DFT results

crystal & case & theory & remark & sulfur-33 hyperfine interaction principal value closest to zero [MHz] & ³³S HFC tensor principal component (intermediate in magnitude) [MHz] & ³³S A-tensor eigenvalue with the largest absolute value [MHz] \\
\hline
aluminum nitride & S_N–Ca_Al, charge +1, spin 1/2, about Cs symmetry, nucleus: S with 3 Al at 2.18 to 2.19 Å and 1 Ca at 2.47 Å, part of the defect, 3.52 Å from the atom with the most spin & HSE06 hybrid DFT & the isotropic part lacks core polarization & 0.39 & -0.84 & -0.84 \\
germanium & V_Ge–S_Ge, at the measured lattice, charge +1, spin 1/2, about Cs symmetry, nucleus: S with 3 Ge at 2.41 Å, part of the defect, 3.95 Å from the atom with the most spin & HSE06 hybrid DFT & probably depends on the cell's size; sensitive to the k-mesh; the isotropic part lacks core polarization & -0.71 & -0.98 & -1.21 \\